With DFT-HSE06, we obtain for ZnIn2SnN4 (space group I-4) a calculated energy band gap of 0.83 eV.
Calculations on ordered CuBTe0.5Se1.5 (space group P2_1) with DFT-HSE06 yield a calculated energy band gap of 2.36 eV.
Calculations on Cs3AlO3 (space group P2_1/c) with DFT-r2SCAN yield a calculated energy band gap of 2.97 eV.
Calculations on TiWO5 (space group Cm) with DFT-HSE06 yield a calculated energy band gap of 2.53 eV.
Calculations on AgBTe2 (space group I-42d) with HSE06+D3 yield a calculated energy band gap of 1.65 eV.
With DD-RSH-CAM with spin-orbit coupling, we obtain for ZnBe2O3 (space group Cmc2_1) a calculated energy band gap of 7.62 eV.
With DFT-HSE06, we obtain for Li2SrSiTe4 (space group Pnma) a calculated energy band gap of 2.46 eV.
Calculations on BaPbHf2(BO3)4 (space group P-1) with DFT-HSE06 yield a calculated energy band gap of 5.82 eV.
Calculations on Cs4Si4Te3Se7 (space group P213) with DFT-HSE06 yield a calculated energy band gap of 2.65 eV.
Calculations on SrGe5(P2Se6)3 (space group Pc) with DFT-HSE06 yield a calculated energy band gap of 2.34 eV.
With DD-RSH-CAM with spin-orbit coupling, we obtain for ordered SrZr0.5Ti0.5B2O6 (space group R-3) a calculated energy band gap of 6.75 eV.
With HSE06+D3, we obtain for KAg2As (space group I4_1/amd) a calculated energy band gap of 0.78 eV.
Calculations on B4 MgSe with DFT-HSE06 yield a calculated energy band gap of 3.68 eV. When MgSe (zincblende, F-43m) is measured, the band gap is 4.0 eV.
With HSEsol, we obtain for BaPbHf2S6 (space group Pmn2_1) a calculated energy band gap of 1.76 eV.
Calculations on Li2HgSiSe4 (space group I-4) with DFT-HSE06 yield a calculated energy band gap of 2.97 eV.
With r²SCANh, we obtain for Mn2ZnAl6Sb6Te3 (space group R3) a calculated energy band gap of 2.12 eV.
Calculations on HgTa2O6 (space group Pbcn) with DFT-HSE06 yield a calculated energy band gap of 4.56 eV.
With HSE06 with spin-orbit coupling, we obtain for Ag2MgTe2 (space group P-3m1) a calculated energy band gap of 1.11 eV.
With HSE06 with spin-orbit coupling, we obtain for YAl3(BO3)3(OH)3 (space group Cc) a calculated energy band gap of 7.43 eV.
Calculations on Rb2PtAs2 (space group Cmcm) with DFT-HSE06 yield a calculated energy band gap of 0.00 eV.
With DFT-r2SCAN, we obtain for ordered Mg0.2Zn0.8S (space group P3m1) a calculated energy band gap of 2.81 eV.
With r²SCAN+U, we obtain for TiSiO4 (space group I4_1/a) a calculated energy band gap of 3.00 eV.
Calculations on RbLuF4 (space group Pmma) with DFT-HSE06 yield a calculated energy band gap of 7.96 eV.
With DFT-HSE06, we obtain for Cs3Ag2GaS4 (space group P2_1/c) a calculated energy band gap of 3.09 eV.
With DFT-HSE06, we obtain for Si3O6S (space group Cm) a calculated energy band gap of 1.79 eV.
With DFT-HSE06, we obtain for ordered AgGa0.5Al0.5Te2 (space group I-42m) a calculated energy band gap of 0.96 eV.
Calculations on Sr9Y2O12 (space group P-3m1) with DD-r²SCANH with spin-orbit coupling yield a calculated energy band gap of 6.05 eV.
Calculations on CdZn2Sb3 (space group P2_1/c) with DFT-HSE06 yield a calculated energy band gap of 0.72 eV.
With DFT-r2SCAN, we obtain for NdCd4 (space group Imma) (remark: 4f levels left out) a calculated energy band gap of 0.00 eV.
With r²SCAN+rVV10, we obtain for CsLiZn2Te3 (space group P4_2/mmc) a calculated energy band gap of 1.28 eV.
With DFT-r2SCAN, we obtain for Tl2Ba2Bi2Mg11F34 (space group P-1) a calculated energy band gap of 4.70 eV.
With DFT-HSE06, we obtain for BeB2O4 (space group I-42d) a calculated energy band gap of 9.58 eV.